rev-vdW-DF2 run on Ir(111) surface step H2O2(a) → OOH(a) + H(a) (1.9 MeCp/nm² preadsorbed), 1.61 nm² cell (remark: not checked against measurements; an adsorbed state may be short-lived) finished: reaction energy (each species adsorbed separately) = -0.26 eV
r2SCAN+rVV10//rev-vdW-DF2 run on Si2H6(ad) → SiH3SiH2(ad) + H(ad) on RuSi(110) (CsCl prototype, Ru/Si-terminated) with CO precoverage 6.2 nm⁻², 0.97 nm² cell (remark: the same calculation in rev-vdW-DF2 missed its lab check on clean surfaces' barriers; the saddle has no imaginary mode on a rigid slab; it binds differently on the clean surface) finished: energy of the transition state less that on the clean surface, both relative to the gas = 1.91 eV
HSE06 run on HfZrO4 (HZO) (space group Pc), Mg–W complex (Mg_Hf–W_Hf), polar orthorhombic phase, Hf and Zr in alternate (001) planes, charge -1, spin 1/2, about C1 symmetry, nucleus: Mg with 6 O at 2.07 to 2.26 Å, part of the defect, 3.64 Å from the atom with the most spin (remark: the sign means little, as η is near 1) finished: quadrupole coupling eQVzz/h of ²⁵Mg = -4.73 MHz, field-gradient asymmetry η = 1
r2SCAN run on Al on a Hf site at the (011) twin boundary of monoclinic HfO2, substituting on the most open Hf site, charge -1, one solute atom per 1.13 nm² (remark: not checked against measurements; no finite-size charge correction; the two grains differ in potential) finished: segregation energy from a substitutional site in bulk HfO2 (negative if bound) = -1.46 eV
r2SCAN+rVV10 run on pristine p(2×2)-reconstructed Si(100) with buckled dimers, C atom (in C4H12NSi; bonded to 2 H, N and C; one of 2 alike) of reacted SiH2(NEt2)2 (split into C4H12NSi (on Si) and C4H10N (on Si)), coverage 0.42 per nm² (remark: other products may be lower) finished: bond length C-H = 1.09 Å, bond length C-N = 1.51 Å, bond length C-C = 1.51 Å, height above the adsorbate-free surface's top heavy atom = 2.1 Å
RPBE//rev-vdW-DF2 run on SiH2N(CH3)2/MoSi2(110) (tetragonal phase, Mo/Si-terminated) (remark: the same calculation in rev-vdW-DF2 missed its lab check) finished: formation energy (against CH4(g), NH3(g), SiH4(g) and H2(g)) = 1.64 eV
binary-encounter-Bethe (BEB) theory on G0W0 levels//ωB97X-D3(BJ) run on gaseous InHEt, name: ethylhydridoindium (remark: this method missed its lab check) finished: peak total electron-impact ionization cross section = 11.5 Å²
DD-r2SCAN run on BN (space group F-43m), N on B's site, net spin 0 μB at charge +2 and 1 μB at charge +1 finished: transition level above valence band (+2/+1) = 1.73 eV, transition level below conduction band (+2/+1) = 4.95 eV
LDA on PBEsol geometries run on Ta (space group Im-3m), randomly placed Sn atoms on Ta sites, 12.0 per 100 lattice sites finished: density of states at the Fermi level = 0.95 states/(eV atom)
transition-state theory on r2SCAN+rVV10 run on amorphous Nb2O5, reaction Nb-O + H2S → Nb-SH + H-O of one molecule with one Nb-O bond, at one 1.83 Å bond picked for a low product, with the attacked Nb bonded to 5 O, and the leaving O to 2 Nb at an angle of 109° to the bond (remark: not checked against measurements; a learned potential made the glass; the attacked bond doesn't fully break; no tunnelling or back reaction) finished: log10 of the prefactor in s⁻¹ (including the zero-point term, 25 °C) = 14.2, log10 of the prefactor in s⁻¹ (including the zero-point term, 400 °C) = 13.5, log10 of the prefactor in s⁻¹ (including the zero-point term, 900 °C) = 13.4
r2SCAN run on BP (F-43m) with O on 1.56% of the P sites (6.7×10²⁰ cm⁻³), periodic array of neutral dopants, at the undoped r2SCAN lattice, site symmetry 3m, no spin-orbit coupling (remark: not checked against measurements; one dopant per cell can't show mixed charge states) finished: number of free carriers per dopant in the host's bands = 0.00
HSE06 run on Cu2O (space group Pn-3m), Cl on O's site, net spin 1 μB at charge 0 and 0 μB at charge -1, in a metastable form at charge -1 (remark: it has rearranged away from the named sites; one charge is never the lowest (negative U); such energies were too low in their lab check) finished: vertical emission energy if radiative (electron capture at charge 0) = 0.34 eV, vertical photoionization energy (electron release from charge -1) = 0.84 eV, vertical emission energy if radiative (hole capture at charge -1) = 1.20 eV, vertical photoionization energy (hole release from charge 0) = 1.70 eV
scalar-relativistic LDA run on Os + Ir system (two neutral atoms in free space), lowest electronic state found, head-on collision, by centre-of-mass energy (remark: not checked against measurements) finished: distance of closest approach (at 300 eV) = 0.997 Å, distance of closest approach (at 1000 eV) = 0.770 Å, distance of closest approach (at 3000 eV) = 0.585 Å
rev-vdW-DF2 run on Co(CO)/CoAl(110) adsorption system (Al/Co-terminated, 6.6 CO/nm² preadsorbed), 0.91 nm² cell finished: net Bader charge on the adsorbate = -0.28 e, work function change on adsorption = 0.07 eV, highest harmonic wavenumber of the adsorbate = 1988 cm-1
r2SCAN run on AlN:B,La (4.17 and 4.17 cat%, respectively), layered hexagonal structure with the layers fixed flat, stress-free, one quasi-random Al44B2La2N48 cell (remark: not checked against measurements) finished: energy relative to the wurtzite phase = 306.5 meV per formula unit
r2SCAN on HSE06 geometries run on β-gallium(III) oxide (space group C2/m), Zn–Li complex (Zn_Ga–Li_i), charge +2, spin 1, on the Ga site with 4 O at a mean 1.84 Å, about Cs symmetry, nucleus: Ga with 4 O at 1.82 to 1.86 Å, 3.25 Å from the atom with the most spin, mean of 2 alike finished: quadrupole coupling eQVzz/h of ⁶⁹Ga = 18.1 MHz, net spin on the atom (in its Voronoi cell) = -0.002 electrons
LAK on r2SCAN geometries run on Tl-doped SiGe (F-43m, 3.7×10²⁰ cm⁻³, 1.56% of Si sites substituted), ordered alloy, periodic array of neutral dopants, at the undoped r2SCAN lattice, no spin-orbit coupling (remark: not checked against measurements) finished: Fermi level below the valence band edge (undoped host with as many holes in rigid bands) = 0.187 eV, density of states at the Fermi level (undoped host with as many holes in rigid bands) = 3.1e+21 per eV per cm³
harmonic transition-state theory on optB88-vdW//rev-vdW-DF2 run on the reaction TaH2(NH3)Cp2* → TaH2Cp2* + NH3* on N-terminated ε-TaN(10-11) (remark: the same calculation in rev-vdW-DF2 missed its lab check on barriers; an adsorbate's ring lies on the surface, and has nearly left its metal) finished: log10 of the forward rate constant in s⁻¹ (200 °C) = 8.4, log10 of the forward rate constant in s⁻¹ (300 °C) = 9.6, log10 of the forward rate constant in s⁻¹ (400 °C) = 10.5, log10 of the backward rate constant in s⁻¹ (300 °C, per site at unit coverages) = -2.9
r2SCAN+rVV10 run on isolated Pb atom on substrate-free 1T-PtSe2 single layer with a cross-layer Se vacancy pair on nearest-neighbour top and bottom sites, where it lands finished: Bader charge of Pb = 0.70 e, Hirshfeld moment of Pb = 0.00 μB, net spin moment = 0.0 μB, shortest Pb-Pt distance = 2.77 Å
HISS run on N on O's site near the interface of Al2O3 on GaN(0001), 1.8 Å into the amorphous Al2O3 from interface 2, the N face, (000-1), of GaN against Al2O3, at a site bonded to 3 Al, Fermi level at the VBM of GaN, against N2 molecules and O2 molecules (remark: one site in one model; the defect moves or rebonds away from this site; not checked against measurements) finished: formation energy (charge -1) = 6.83 eV
r2SCAN+rVV10 run on amorphous InGaZnO4 with a surface OH density of 6.9 nm⁻², band of the bend of OH bonded to two Zn (the lower in wavenumber of 2 such; one mode per cell) at the reacting site after the step O-H* + O-ZnEt* → (O)2Zn* + C2H6 (earlier: ZnEt2 binds at O-H and loses Et as C2H6), 1.2 nm² cell (remark: not checked against measurements; one small patch, and a learned potential made the glass; the product may have lower forms; less sure, as it couples to atoms that were held) finished: infrared intensity (per cell, field normal to the surface) = 1.7 km/mol
PBE0-D3(BJ) on r2SCAN+rVV10 geometries run on GeS2 (amorphous), one CH4 molecule, at one cell's lowest site, centred 3.81 Å from the nearest atom of the undisturbed glass, closest contact H to S 3.12 Å (remark: not checked against measurements; a learned potential made the glass) finished: solution energy (from the free gas, negative if bound) = -0.36 eV
r2SCAN run on monoclinic zirconium dioxide (space group P2_1/c), Mg–Ta complex (Mg_Zr–Ta_Zr), charge -1 finished: Bader charge of O (one atom 1.1 Å from the defect's centre) = -1.27 e, Bader charge of O (one atom 1.5 Å from the defect's centre) = -1.30 e, Bader charge of O (one atom 2.5 Å from the defect's centre) = -1.26 e, Bader charge of O (one atom 2.6 Å from the defect's centre) = -1.38 e, Bader charge of O (one atom 2.8 Å from the defect's centre) = -1.35 e, Bader charge of O (one atom 2.9 Å from the defect's centre) = -1.38 e
LAK on r2SCAN geometries run on amorphous In-Ga-Zn-O (In:Ga:Zn = 2:3:1), Ga atom (bonded to 4 O; 3.35 Å from the defect) at interstitial H (charge -1; as a hydroxyl; nearest metals Zn at 2.4 Å, Zn at 2.5 Å, In at 2.6 Å, Ga at 2.9 Å and Ga at 3.3 Å) (remark: such values missed their lab check; a learned potential made the glass; metals trap two of the electrons, and in HSE06 such forms are almost never as stable as charge +1; includes a lasting rearrangement of the glass) finished: quadrupole coupling C_Q of ⁷¹Ga = 8.5 MHz